DFT results

At the r2SCAN+rVV10 shifted to the HSE06 gap level, SiAsS3 (C2/m) shows a theoretical offset of the absorption onset above the band gap of 0.21 eV, a direct absorption edge (α = 10 μm⁻¹) of 2.88 eV, a direct contribution to the absorption coefficient at 589 nm of 0.00 per μm and an ideal solar cell efficiency for a 0.5 μm thick absorber with direct absorption only of 10.2 %.